Calculated properties

At the PBE0-D3(BJ)/SMD//B3LYP-D4 level, neutral Si–O bond hydrolysis in Si(OH)F2–OSiH3 (SiO2 cluster model) in water (4 further explicit waters, in pure water, associative path) (remark: this method missed its lab check; in ωB97M-V/SMD it lies below a neighboring minimum, so is no barrier from that side) shows a Gibbs energy of the fourth transition state relative to the separated reactants (Si-O breaks, 25 °C) of 42.7 kJ/mol.
According to ωB97M-V/C-PCM//B3LYP-D4, the aqueous cleavage of the Si-O bond of SiF3-OAl(OH)2(H2O) (a cluster model of a silicate of Al) by OH⁻ (3 further explicit waters, etchant at 1 mol/L, associative path) (remark: this method missed its lab check; no saddle was found, so a constrained structure stands in for it; includes the metal's uptake of water; the metal may hold too few waters; forms with a further bridge, which can be much lower, were left out) has a Gibbs energy of the fourth transition state relative to the separated reactants (Si-O breaks, 25 °C) of -56.2 kJ/mol.